DFT results

A sheet of GeSb2Se4 (space group R3m) (2 layers) was studied in rev-vdW-DF2 (remark: doubtful), where its work function Φ equals 4.69 eV.

A (100)-oriented film of TiSi (≈7 Å thick, Ti → Zr substitution at the outermost Ti sites) was studied in PW91, where its work function Φ equals 3.28 eV.

Ag2CuIn(11-20) surface (space group P3m1, no. 156) (8.9 Å slab) was studied in DFT (PBEsol), where its work function Φ equals 4.23 eV.

Within DFT (PBEsol), V2W3(110) surface (space group C2/m, no. 12) (12.3 Å slab) is found to have a work function Φ of 4.51 eV.

Within DFT (PBEsol), B1 HfN(001) surface (11.2 Å slab) is found to have a work function Φ of 2.34 eV. As measured, HfN (Fm-3m) has a work function of 3.7 eV.

A 2D sheet of VTaTe4 (space group P2/m, no. 10) (1 monolayer) was studied in PBE+D3(BJ), where its work function Φ equals 4.47 eV.

hexagonal HfB2(11-20) surface (4.7 Å slab) was studied in DFT (PBEsol), where its work function Φ equals 4.31 eV. As measured, HfB2 (P6/mmm) has a work function of 3.54 eV (extrapolated to 0 K from linear high-temperature dependence).

La2Bi(100) surface (space group I4/mmm, no. 139) (6.9 Å slab) was studied in AM05, where its work function Φ equals 2.11 eV.